Computed values

[HSE06] ordered Hf0.5Zr0.5O2 (space group #7), La–N defect pair (La_{Hf}–N_{O}), an ordered alloy, in its lowest form at each charge (remark: not checked against measurements): lowest principal value of the force dipole tensor at defect charge q = 0 (positive when it dilates the crystal) = 13.5 eV, second-largest principal component of the elastic dipole tensor for charge state 0 (positive if the defect expands the lattice) = 15.9 eV, largest principal value of the elastic dipole tensor in charge state 0 (positive for lattice expansion) = 28.7 eV